Relaxed structures from a DFT study of these cases:
- the etch step (*Ge)GeF3 + F2(g) → *GeF + GeF4(g) (F2 breaking the last Ge-Ge back bond; once the site has reacted with 2 F2) on Ge(100)-(2×1), with one F on each dimer atom
- the etch step F2(g) → F (on a further Ge and a further Ge) + F (on the site's own Ge), with the surface's Ge-Ge parted (the first reaction of F2 near the Ge-Ge back bond of (*Ge)GeF3; once the site has reacted with 2 F2) on Ge(100)-(2×1), with one F on each dimer atom

They can include metastable forms, forms that only their symmetry keeps from distorting, and reference structures, such as a clean host or a free molecule. Many lattices were held, and may come from another functional. Learned potentials proposed many of the starting structures, and made any amorphous part.

A slab (10 F, 55 Ge and 16 H atoms), relaxed in r2SCAN+rVV10 with the first 32 atoms held:
81
Lattice="11.3135 0 0 0 11.3135 0 0 0 25" pbc="T T F"
H 3.677 0.848 6.007
H 9.331 0.846 6
H 4.808 1.98 6.007
H 10.467 1.982 6
H 0.846 3.674 6
H 6.505 3.677 6.007
H 1.982 4.811 6
H 7.637 4.808 6.007
H 3.674 6.503 6
H 9.334 6.505 6.007
H 4.811 7.639 6
H 10.465 7.637 6.007
H 0.848 9.334 6.007
H 6.503 9.331 6
H 1.98 10.465 6.007
H 7.639 10.467 6
Ge 2.828 0 6.937
Ge 8.485 0 6.937
Ge 0 2.828 6.937
Ge 5.657 2.828 6.937
Ge 2.828 5.657 6.937
Ge 8.485 5.657 6.937
Ge 0 8.485 6.937
Ge 5.657 8.485 6.937
Ge 1.414 1.414 8.352
Ge 7.071 1.414 8.352
Ge 4.243 4.243 8.352
Ge 9.899 4.243 8.352
Ge 1.414 7.071 8.352
Ge 7.071 7.071 8.352
Ge 4.243 9.899 8.352
Ge 9.899 9.899 8.352
Ge 0.021 5.636 9.725
Ge 5.664 0 9.802
Ge 11.295 0.017 9.77
Ge 2.837 2.827 9.763
Ge 8.503 2.8 9.769
Ge 5.637 5.676 9.762
Ge 2.844 8.469 9.768
Ge 8.463 8.505 9.758
Ge 7.093 4.267 11.107
Ge 9.964 7.109 11.062
Ge 1.433 9.92 11.121
Ge 4.287 1.49 11.206
Ge 1.377 4.202 11.17
Ge 4.216 7.045 11.245
Ge 9.881 1.393 11.262
Ge 7.048 9.853 11.264
Ge 8.582 5.667 12.404
Ge 2.856 0.008 12.517
Ge -0.001 8.518 12.504
Ge 5.697 2.986 12.629
Ge 2.715 5.637 12.612
Ge 0.019 2.81 12.68
Ge 5.624 8.421 12.743
Ge 8.438 11.289 12.706
Ge 7.253 6.97 13.95
Ge 1.432 1.313 14.044
Ge 6.977 1.456 14.047
Ge 9.914 4.342 13.97
Ge 1.357 7.129 14.01
Ge 4.048 4.217 14.073
Ge 9.914 9.836 14.053
Ge 4.191 9.936 14.066
F 6.746 5.473 14.779
Ge 5.108 0.519 15.316
Ge 3.273 2.256 15.333
Ge 8.583 2.793 15.281
F 4.334 5.457 15.291
Ge 10.828 6.178 15.292
Ge 9.027 7.939 15.326
Ge 2.293 8.993 15.268
Ge 0.491 10.754 15.295
F 9.807 1.589 15.696
F 8.045 3.382 16.807
F 5.586 0.092 16.932
F 11.292 5.657 16.883
F 8.552 8.396 16.932
F 2.691 8.548 16.9
F 2.826 2.672 16.958
F 0.193 11.075 16.973

A slab (10 F, 55 Ge and 16 H atoms), relaxed in r2SCAN+rVV10 with the first 32 atoms held:
81
Lattice="11.3135 0 0 0 11.3135 0 0 0 25" pbc="T T F"
H 3.677 0.848 6.007
H 9.331 0.846 6
H 4.808 1.98 6.007
H 10.467 1.982 6
H 0.846 3.674 6
H 6.505 3.677 6.007
H 1.982 4.811 6
H 7.637 4.808 6.007
H 3.674 6.503 6
H 9.334 6.505 6.007
H 4.811 7.639 6
H 10.465 7.637 6.007
H 0.848 9.334 6.007
H 6.503 9.331 6
H 1.98 10.465 6.007
H 7.639 10.467 6
Ge 2.828 0 6.937
Ge 8.485 0 6.937
Ge 0 2.828 6.937
Ge 5.657 2.828 6.937
Ge 2.828 5.657 6.937
Ge 8.485 5.657 6.937
Ge 0 8.485 6.937
Ge 5.657 8.485 6.937
Ge 1.414 1.414 8.352
Ge 7.071 1.414 8.352
Ge 4.243 4.243 8.352
Ge 9.899 4.243 8.352
Ge 1.414 7.071 8.352
Ge 7.071 7.071 8.352
Ge 4.243 9.899 8.352
Ge 9.899 9.899 8.352
Ge 5.676 11.294 9.723
Ge 11.296 0.018 9.77
Ge 8.515 2.809 9.769
Ge 2.808 2.851 9.756
Ge 0 5.649 9.801
Ge 5.638 5.676 9.763
Ge 2.844 8.469 9.768
Ge 8.486 8.478 9.763
Ge 4.209 1.357 11.061
Ge 7.051 4.223 11.107
Ge 1.395 9.882 11.12
Ge 9.827 7.029 11.202
Ge 4.271 7.098 11.246
Ge 7.113 9.94 11.167
Ge 9.922 1.432 11.264
Ge 1.463 4.267 11.265
Ge 5.651 2.737 12.407
Ge 2.796 0.007 12.5
Ge 11.306 8.457 12.514
Ge 8.332 5.62 12.626
Ge 5.677 8.604 12.607
Ge 0.025 2.877 12.707
Ge 2.895 5.689 12.745
Ge 8.502 11.295 12.682
Ge 6.971 1.4 13.977
Ge 4.337 4.051 13.958
Ge 9.859 4.338 14.046
Ge 9.996 9.874 14.04
Ge 4.184 9.96 14.004
Ge 1.471 1.394 14.053
Ge 1.376 7.12 14.063
Ge 7.091 7.264 14.065
F 5.828 4.537 14.809
Ge 5.131 0.483 15.297
Ge 3.364 2.279 15.332
Ge 8.52 2.737 15.283
Ge 10.795 6.205 15.318
F 5.837 6.96 15.263
Ge 9.05 8.036 15.332
Ge 2.326 9.015 15.261
Ge 0.556 10.809 15.29
F 9.719 1.514 15.715
F 7.927 3.294 16.802
F 5.646 0.012 16.887
F 2.914 2.761 16.937
F 11.23 5.722 16.93
F 2.785 8.605 16.886
F 8.635 8.494 16.953
F 0.238 11.115 16.967

A slab (12 F, 56 Ge and 16 H atoms), relaxed in r2SCAN+rVV10 with the first 32 atoms held:
84
Lattice="11.3135 0 0 0 11.3135 0 0 0 27.5" pbc="T T F"
H 3.677 0.849 6.007
H 9.331 0.846 6
H 4.808 1.98 6.007
H 10.467 1.982 6
H 0.846 3.674 6
H 6.505 3.677 6.007
H 1.982 4.811 6
H 7.637 4.808 6.007
H 3.674 6.503 6
H 9.334 6.505 6.007
H 4.811 7.639 6
H 10.465 7.637 6.007
H 0.849 9.334 6.007
H 6.503 9.331 6
H 1.98 10.465 6.007
H 7.639 10.467 6
Ge 2.828 0 6.937
Ge 8.485 0 6.937
Ge 0 2.828 6.937
Ge 5.657 2.828 6.937
Ge 2.828 5.657 6.937
Ge 8.485 5.657 6.937
Ge 0 8.485 6.937
Ge 5.657 8.485 6.937
Ge 1.414 1.414 8.352
Ge 7.071 1.414 8.352
Ge 4.243 4.243 8.352
Ge 9.899 4.243 8.352
Ge 1.414 7.071 8.352
Ge 7.071 7.071 8.352
Ge 4.243 9.899 8.352
Ge 9.899 9.899 8.352
Ge 5.66 0.016 9.746
Ge 11.29 0.018 9.769
Ge 2.83 2.843 9.766
Ge 8.507 2.801 9.768
Ge 0.008 5.638 9.773
Ge 5.636 5.673 9.765
Ge 2.842 8.465 9.762
Ge 8.477 8.489 9.76
Ge 7.058 4.225 11.112
Ge 1.403 9.886 11.109
Ge 4.252 1.425 11.153
Ge 1.439 4.244 11.226
Ge 9.861 7.034 11.153
Ge 4.253 7.081 11.244
Ge 7.099 9.96 11.164
Ge 9.898 1.415 11.265
Ge 11.305 8.455 12.496
Ge 2.812 11.306 12.493
Ge 5.703 2.827 12.561
Ge 8.416 5.603 12.564
Ge 5.657 8.611 12.579
Ge 0.025 2.847 12.675
Ge 2.826 5.669 12.702
Ge 8.471 11.299 12.711
Ge 7.147 7.24 13.918
Ge 1.387 1.295 14.012
Ge 4.18 4.087 14.008
Ge 9.887 4.294 14.035
Ge 1.356 7.109 14.045
Ge 9.945 9.81 14.029
Ge 4.186 9.951 14.013
Ge 6.991 1.407 14.1
F 5.708 6.671 14.91
Ge 3.241 2.211 15.246
Ge 2.32 8.988 15.249
Ge 5.074 0.499 15.319
F 9.91 1.354 15.347
Ge 10.797 6.164 15.307
Ge 9.019 7.957 15.328
Ge 0.506 10.731 15.28
Ge 8.68 2.651 15.354
F 7.306 4.864 15.574
Ge 5.565 4.696 15.907
F 5.744 3.07 16.577
F 2.8 2.831 16.812
F 5.495 0.005 16.926
F 11.238 5.698 16.92
F 8.546 8.425 16.928
F 2.797 8.54 16.859
F 8.576 2.907 17.045
F 0.204 11.054 16.955
F 5.232 5.619 17.297

A slab (14 F, 56 Ge and 16 H atoms), relaxed in r2SCAN+rVV10 with the first 32 atoms held:
86
Lattice="11.3135 0 0 0 11.3135 0 0 0 27.5" pbc="T T F"
H 3.677 0.849 6.007
H 9.331 0.846 6
H 4.808 1.98 6.007
H 10.467 1.982 6
H 0.846 3.674 6
H 6.505 3.677 6.007
H 1.982 4.811 6
H 7.637 4.808 6.007
H 3.674 6.503 6
H 9.334 6.505 6.007
H 4.811 7.639 6
H 10.465 7.637 6.007
H 0.849 9.334 6.007
H 6.503 9.331 6
H 1.98 10.465 6.007
H 7.639 10.467 6
Ge 2.828 0 6.937
Ge 8.485 0 6.937
Ge 0 2.828 6.937
Ge 5.657 2.828 6.937
Ge 2.828 5.657 6.937
Ge 8.485 5.657 6.937
Ge 0 8.485 6.937
Ge 5.657 8.485 6.937
Ge 1.414 1.414 8.352
Ge 7.071 1.414 8.352
Ge 4.243 4.243 8.352
Ge 9.899 4.243 8.352
Ge 1.414 7.071 8.352
Ge 7.071 7.071 8.352
Ge 4.243 9.899 8.352
Ge 9.899 9.899 8.352
Ge 5.661 0.018 9.744
Ge 11.29 0.018 9.769
Ge 2.833 2.843 9.767
Ge 8.502 2.804 9.771
Ge 0.011 5.638 9.772
Ge 5.636 5.669 9.766
Ge 2.843 8.459 9.763
Ge 8.482 8.485 9.756
Ge 7.051 4.223 11.122
Ge 1.402 9.879 11.105
Ge 4.259 1.431 11.153
Ge 1.446 4.249 11.227
Ge 9.865 7.033 11.153
Ge 4.248 7.068 11.247
Ge 7.102 9.955 11.156
Ge 9.902 1.42 11.263
Ge 11.309 8.45 12.5
Ge 2.819 11.301 12.474
Ge 5.692 2.835 12.582
Ge 8.422 5.601 12.562
Ge 5.66 8.598 12.564
Ge 0.032 2.854 12.669
Ge 2.824 5.663 12.727
Ge 8.473 11.298 12.697
Ge 7.15 7.238 13.911
Ge 1.397 1.295 13.986
Ge 9.898 4.298 14.034
Ge 9.939 9.812 14.019
Ge 4.19 9.937 13.988
Ge 7.002 1.402 14.088
Ge 4.161 4.075 14.056
Ge 1.355 7.113 14.069
F 5.719 6.656 14.902
Ge 3.261 2.144 15.25
Ge 2.308 9.023 15.232
Ge 5.107 0.456 15.301
F 9.918 1.357 15.345
Ge 8.685 2.652 15.342
Ge 10.782 6.175 15.319
Ge 9.012 7.967 15.323
Ge 0.493 10.753 15.255
F 7.305 4.794 15.49
Ge 5.58 4.687 15.928
F 5.722 3.06 16.604
F 2.783 2.578 16.871
F 2.646 4.92 16.919
F 2.692 6.345 16.94
F 8.542 8.438 16.924
F 2.792 8.682 16.875
F 0.205 11.064 16.936
F 5.523 11.273 16.907
F 8.568 2.91 17.033
F 11.16 5.724 16.952
F 5.438 5.638 17.332

A slab (14 F, 56 Ge and 16 H atoms), relaxed in r2SCAN+rVV10 with the first 32 atoms held:
86
Lattice="11.3135 0 0 0 11.3135 0 0 0 27.5" pbc="T T F"
H 3.677 0.849 6.007
H 9.331 0.846 6
H 4.808 1.98 6.007
H 10.467 1.982 6
H 0.846 3.674 6
H 6.505 3.677 6.007
H 1.982 4.811 6
H 7.637 4.808 6.007
H 3.674 6.503 6
H 9.334 6.505 6.007
H 4.811 7.639 6
H 10.465 7.637 6.007
H 0.849 9.334 6.007
H 6.503 9.331 6
H 1.98 10.465 6.007
H 7.639 10.467 6
Ge 2.828 0 6.937
Ge 8.485 0 6.937
Ge 0 2.828 6.937
Ge 5.657 2.828 6.937
Ge 2.828 5.657 6.937
Ge 8.485 5.657 6.937
Ge 0 8.485 6.937
Ge 5.657 8.485 6.937
Ge 1.414 1.414 8.352
Ge 7.071 1.414 8.352
Ge 4.243 4.243 8.352
Ge 9.899 4.243 8.352
Ge 1.414 7.071 8.352
Ge 7.071 7.071 8.352
Ge 4.243 9.899 8.352
Ge 9.899 9.899 8.352
Ge 5.656 0.016 9.747
Ge 2.834 2.833 9.748
Ge 11.284 0.022 9.768
Ge 8.5 2.808 9.776
Ge 0.007 5.647 9.775
Ge 5.636 5.674 9.768
Ge 2.847 8.457 9.766
Ge 8.481 8.494 9.767
Ge 4.261 1.446 11.144
Ge 7.04 4.223 11.124
Ge 1.428 9.91 11.099
Ge 1.442 4.235 11.196
Ge 9.874 7.048 11.176
Ge 7.087 9.947 11.17
Ge 9.896 1.412 11.27
Ge 4.237 7.062 11.261
Ge 2.814 0.026 12.485
Ge 0.026 8.514 12.52
Ge 5.653 2.86 12.576
Ge 8.405 5.618 12.561
Ge 5.66 8.58 12.601
Ge 0.036 2.857 12.655
Ge 2.897 5.546 12.708
Ge 8.458 11.288 12.709
Ge 1.189 6.842 13.899
Ge 1.45 1.389 14.01
Ge 6.973 1.416 14.044
Ge 9.845 4.254 13.989
Ge 7.159 7.233 13.965
Ge 4.23 10.019 13.98
Ge 9.927 9.801 14.059
Ge 4.337 4.184 14.158
F 5.772 6.717 15.023
F 7.178 4.485 15.142
Ge 5.101 0.554 15.322
F 9.833 1.387 15.324
Ge 3.294 2.301 15.297
Ge 8.563 2.714 15.307
Ge 10.685 6.075 15.346
Ge 0.335 10.977 15.31
F 2.161 7.672 15.368
Ge 9.011 7.957 15.394
Ge 2.429 9.542 15.549
Ge 5.59 4.876 16.194
F 5.572 3.212 16.791
F 4.085 5.529 16.815
F 2.674 2.647 16.877
F 11.31 5.651 16.9
F 5.601 11.263 16.867
F 8.503 2.973 16.997
F 8.598 8.494 16.982
F 0.068 11.234 16.998
F 3 9.483 17.167
F 6.65 5.695 17.271

A slab (14 F, 56 Ge and 16 H atoms), relaxed in r2SCAN+rVV10 with the first 32 atoms held:
86
Lattice="11.3135 0 0 0 11.3135 0 0 0 27.5" pbc="T T F"
H 3.677 0.849 6.007
H 9.331 0.846 6
H 4.808 1.98 6.007
H 10.467 1.982 6
H 0.846 3.674 6
H 6.505 3.677 6.007
H 1.982 4.811 6
H 7.637 4.808 6.007
H 3.674 6.503 6
H 9.334 6.505 6.007
H 4.811 7.639 6
H 10.465 7.637 6.007
H 0.849 9.334 6.007
H 6.503 9.331 6
H 1.98 10.465 6.007
H 7.639 10.467 6
Ge 2.828 0 6.937
Ge 8.485 0 6.937
Ge 0 2.828 6.937
Ge 5.657 2.828 6.937
Ge 2.828 5.657 6.937
Ge 8.485 5.657 6.937
Ge 0 8.485 6.937
Ge 5.657 8.485 6.937
Ge 1.414 1.414 8.352
Ge 7.071 1.414 8.352
Ge 4.243 4.243 8.352
Ge 9.899 4.243 8.352
Ge 1.414 7.071 8.352
Ge 7.071 7.071 8.352
Ge 4.243 9.899 8.352
Ge 9.899 9.899 8.352
Ge 5.661 0.016 9.745
Ge 11.289 0.021 9.769
Ge 2.83 2.842 9.766
Ge 8.505 2.803 9.77
Ge 0.009 5.638 9.772
Ge 5.637 5.673 9.766
Ge 2.842 8.464 9.763
Ge 8.478 8.488 9.757
Ge 7.057 4.225 11.116
Ge 1.405 9.89 11.105
Ge 4.254 1.425 11.151
Ge 1.439 4.244 11.226
Ge 9.862 7.035 11.151
Ge 4.256 7.081 11.246
Ge 7.104 9.959 11.162
Ge 9.899 1.419 11.267
Ge 11.305 8.461 12.489
Ge 2.816 11.304 12.492
Ge 5.7 2.827 12.564
Ge 8.421 5.604 12.565
Ge 5.664 8.61 12.582
Ge 0.028 2.848 12.679
Ge 2.827 5.667 12.699
Ge 8.475 11.296 12.711
Ge 7.154 7.237 13.926
Ge 1.389 1.289 14.011
Ge 4.169 4.078 14.01
Ge 9.891 4.296 14.041
Ge 1.357 7.115 14.028
Ge 9.946 9.806 14.032
Ge 4.191 9.948 14.013
Ge 6.993 1.404 14.095
F 5.714 6.667 14.913
Ge 2.325 8.981 15.246
Ge 5.082 0.493 15.32
F 9.91 1.356 15.348
Ge 3.241 2.199 15.251
Ge 10.811 6.169 15.304
Ge 9.022 7.96 15.341
Ge 0.51 10.727 15.28
Ge 8.677 2.651 15.352
F 7.29 4.831 15.531
Ge 5.554 4.689 15.902
F 5.73 3.075 16.597
F 2.796 2.814 16.817
F 0.034 5.691 16.89
F 2.799 8.512 16.852
F 8.545 8.475 16.927
F 5.509 11.305 16.923
F 8.555 2.896 17.044
F 0.21 11.061 16.955
F 5.2 5.624 17.283
F 9.072 5.71 17.866
F 7.7 5.818 18.157

A slab (14 F, 56 Ge and 16 H atoms), relaxed in r2SCAN+rVV10 with the first 32 atoms held:
86
Lattice="11.3135 0 0 0 11.3135 0 0 0 27.5" pbc="T T F"
H 3.677 0.849 6.007
H 9.331 0.846 6
H 4.808 1.98 6.007
H 10.467 1.982 6
H 0.846 3.674 6
H 6.505 3.677 6.007
H 1.982 4.811 6
H 7.637 4.808 6.007
H 3.674 6.503 6
H 9.334 6.505 6.007
H 4.811 7.639 6
H 10.465 7.637 6.007
H 0.849 9.334 6.007
H 6.503 9.331 6
H 1.98 10.465 6.007
H 7.639 10.467 6
Ge 2.828 0 6.937
Ge 8.485 0 6.937
Ge 0 2.828 6.937
Ge 5.657 2.828 6.937
Ge 2.828 5.657 6.937
Ge 8.485 5.657 6.937
Ge 0 8.485 6.937
Ge 5.657 8.485 6.937
Ge 1.414 1.414 8.352
Ge 7.071 1.414 8.352
Ge 4.243 4.243 8.352
Ge 9.899 4.243 8.352
Ge 1.414 7.071 8.352
Ge 7.071 7.071 8.352
Ge 4.243 9.899 8.352
Ge 9.899 9.899 8.352
Ge 5.661 0.016 9.745
Ge 11.289 0.021 9.769
Ge 2.829 2.842 9.767
Ge 8.505 2.804 9.769
Ge 0.009 5.637 9.772
Ge 5.636 5.674 9.766
Ge 2.843 8.464 9.762
Ge 8.479 8.486 9.756
Ge 7.057 4.226 11.116
Ge 1.407 9.889 11.104
Ge 4.253 1.425 11.151
Ge 1.44 4.244 11.227
Ge 9.861 7.033 11.15
Ge 4.254 7.08 11.247
Ge 7.103 9.957 11.16
Ge 9.899 1.421 11.266
Ge 11.306 8.458 12.485
Ge 2.817 11.302 12.492
Ge 5.699 2.828 12.562
Ge 8.42 5.604 12.568
Ge 5.662 8.61 12.581
Ge 0.027 2.85 12.68
Ge 2.824 5.668 12.703
Ge 8.475 11.296 12.704
Ge 7.15 7.238 13.924
Ge 1.387 1.287 14.009
Ge 4.166 4.076 14.012
Ge 9.89 4.3 14.044
Ge 1.349 7.112 14.032
Ge 9.946 9.805 14.019
Ge 4.188 9.944 14.014
Ge 6.991 1.401 14.087
F 5.713 6.658 14.909
Ge 2.32 8.98 15.245
Ge 5.083 0.489 15.319
F 9.912 1.351 15.324
Ge 3.24 2.194 15.251
Ge 8.677 2.644 15.341
Ge 10.799 6.173 15.315
Ge 9.015 7.971 15.334
Ge 0.506 10.724 15.273
F 7.293 4.821 15.546
Ge 5.552 4.679 15.91
F 5.728 3.06 16.593
F 2.8 2.811 16.818
F 11.308 5.705 16.906
F 2.794 8.516 16.852
F 8.542 8.524 16.908
F 0.204 11.061 16.947
F 5.511 11.308 16.923
F 8.56 2.868 17.036
F 5.254 5.617 17.298
F 8.453 5.718 17.626
F 9.061 6.3 18.748

A slab (14 F, 56 Ge and 16 H atoms), relaxed in r2SCAN+rVV10 with the first 32 atoms held:
86
Lattice="11.3135 0 0 0 11.3135 0 0 0 27.5" pbc="T T F"
H 3.677 0.849 6.007
H 9.331 0.846 6
H 4.808 1.98 6.007
H 10.467 1.982 6
H 0.846 3.674 6
H 6.505 3.677 6.007
H 1.982 4.811 6
H 7.637 4.808 6.007
H 3.674 6.503 6
H 9.334 6.505 6.007
H 4.811 7.639 6
H 10.465 7.637 6.007
H 0.849 9.334 6.007
H 6.503 9.331 6
H 1.98 10.465 6.007
H 7.639 10.467 6
Ge 2.828 0 6.937
Ge 8.485 0 6.937
Ge 0 2.828 6.937
Ge 5.657 2.828 6.937
Ge 2.828 5.657 6.937
Ge 8.485 5.657 6.937
Ge 0 8.485 6.937
Ge 5.657 8.485 6.937
Ge 1.414 1.414 8.352
Ge 7.071 1.414 8.352
Ge 4.243 4.243 8.352
Ge 9.899 4.243 8.352
Ge 1.414 7.071 8.352
Ge 7.071 7.071 8.352
Ge 4.243 9.899 8.352
Ge 9.899 9.899 8.352
Ge 5.661 0.018 9.744
Ge 11.29 0.018 9.769
Ge 2.832 2.844 9.766
Ge 8.502 2.804 9.771
Ge 0.011 5.638 9.772
Ge 5.636 5.67 9.766
Ge 2.842 8.46 9.763
Ge 8.481 8.486 9.756
Ge 7.05 4.222 11.121
Ge 1.402 9.88 11.105
Ge 4.258 1.432 11.151
Ge 1.447 4.25 11.228
Ge 9.864 7.033 11.152
Ge 4.248 7.068 11.248
Ge 7.103 9.957 11.156
Ge 9.902 1.42 11.262
Ge 11.307 8.452 12.499
Ge 2.82 11.3 12.474
Ge 5.689 2.835 12.582
Ge 8.423 5.6 12.561
Ge 5.661 8.598 12.564
Ge 0.034 2.854 12.669
Ge 2.824 5.665 12.728
Ge 8.474 11.299 12.698
Ge 7.152 7.237 13.91
Ge 1.4 1.295 13.986
Ge 9.899 4.298 14.034
Ge 9.939 9.814 14.021
Ge 4.192 9.937 13.988
Ge 7.001 1.404 14.087
Ge 4.161 4.076 14.057
Ge 1.353 7.115 14.066
F 5.722 6.656 14.902
Ge 2.309 9.022 15.23
Ge 5.109 0.455 15.304
F 9.917 1.356 15.343
Ge 3.262 2.143 15.251
Ge 8.684 2.653 15.341
Ge 10.783 6.175 15.319
Ge 9.012 7.968 15.324
Ge 0.496 10.754 15.257
F 7.307 4.791 15.489
Ge 5.58 4.687 15.928
F 5.721 3.06 16.604
F 2.783 2.579 16.871
F 2.657 4.917 16.937
F 8.537 8.439 16.923
F 2.794 8.671 16.87
F 0.208 11.068 16.937
F 5.528 11.267 16.907
F 8.57 2.909 17.032
F 11.165 5.725 16.951
F 2.703 6.34 16.955
F 5.445 5.636 17.333
